First-principles data

PdReCl6 [C2/m, #12] was studied in r2SCAN+rVV10, where its V/N equals 23.7 Å^3/atom.
Ba3Ag4Au2 [C2/m, #12] was studied in r²SCAN, where its V/N equals 29.2 Å^3/atom.